DFT results

crystal; space group; system; functional; median heat-carrier speed in the most thermally conductive direction [km/s]; median phonon scattering time for heat-carrying modes in the direction of best heat conduction [ps]
UCoTlS3; Cmcm; calculated at 300 K; r²SCAN; 1.7; 4.3